First-principles data

[PBEsol] CaPt(CN)₂ [C2/m]: net magnetic moment μ = 0.0 Bohr magnetons per atom
[r2SCAN] Ta2V3Os3 [Pm]: net magnetic moment μ = 0.0 Bohr magnetons per atom
[HSE06] BaSrHg₂O₄ [R-3m]: net magnetic moment μ = 0.0 Bohr magnetons per atom
[r2SCAN] Pd₂SbTe [Fm-3m]: net magnetic moment μ = 0.0 Bohr magnetons per atom
[r2SCAN+D4] PSI₃ [Pnma]: net magnetic moment μ = 0.0 Bohr magnetons per atom
[r2SCAN+rVV10] RbCoAlAs2 [P42/mmc]: net magnetic moment μ = 0.0 Bohr magnetons per atom
[r2SCAN] huntite-type YGa₃(BO₃)₄ [R32]: net magnetic moment μ = 0.0 Bohr magnetons per atom
[PBEsol] LaRu₂AsP [P4/nmm]: net magnetic moment μ = 0.0 Bohr magnetons per atom
[r2SCAN] LiLaO₂ [I4₁/amd]: net magnetic moment μ = 0.0 Bohr magnetons per atom
[r2SCAN+rVV10] LiEuF₃ [P6₃/mmc] (remark: the magnetic order is undecided): net magnetic moment μ = 1.4 Bohr magnetons per atom
[r2SCAN+rVV10] RbKSnS₂ [Pnma]: net magnetic moment μ = 0.0 Bohr magnetons per atom
[r2SCAN] Li₃Al₂H₈(BH₄) [Cmc2₁]: net magnetic moment μ = 0.0 Bohr magnetons per atom
[r2SCAN] InHTe [P2₁3]: net magnetic moment μ = 0.0 Bohr magnetons per atom
[PBE] BaMn2O3 [Immm]: net magnetic moment μ = 0.0 Bohr magnetons per atom
[PBE] V₅C₃As₂ [R-3m]: net magnetic moment μ = 0.0 Bohr magnetons per atom
[HSE06] Rb₂LiTlF₆ [Fm-3m]: net magnetic moment μ = 0.0 Bohr magnetons per atom
[HSEsol] Al2BAs3 [Cc]: net magnetic moment μ = 0.0 Bohr magnetons per atom
[PBE] Cs₄SrV₂O₈ [R-3m]: net magnetic moment μ = 0.0 Bohr magnetons per atom
[PBE] CuGe₄P₃ [R3m]: net magnetic moment μ = 0.0 Bohr magnetons per atom
[r2SCANh] BaSrCaP₂ [Cmc2₁]: net magnetic moment μ = 0.0 Bohr magnetons per atom
[PBE] RhPd₇ [Fm-3m]: net magnetic moment μ = 0.0 Bohr magnetons per atom
[optB86b-vdW] Ti₂AgZn [P4/mmm]: net magnetic moment μ = 0.0 Bohr magnetons per atom
[r2SCAN] SrBeSbH [P3m1]: net magnetic moment μ = 0.0 Bohr magnetons per atom
[r2SCAN] cubic ScF₃: net magnetic moment μ = 0.0 Bohr magnetons per atom